First-principles data

At the HSE06 level, double perovskite La₂MgO₆Ti (+3% uniaxial strain along [100], other dimensions held) shows a theoretical minimum vertical band gap of 4.680 eV.
According to r2SCAN, GeSi2C3 [P63mc] (on the lattice of SnSi2C3) has a theoretical minimum vertical band gap of 3.420 eV.
Experimentally, unstrained InP (sphalerite, F-43m) has a band gap of 1.3 eV. At the GW (G0W0 from LDA) level, InP (+2% biaxial strain in the (001) plane, other dimensions held) shows a theoretical minimum vertical band gap of 0.977 eV.
At the HSE06@PBE level, ordered Si₀.₅Sn₀.₅ [No. 156] shows a theoretical minimum vertical band gap of 0.924 eV.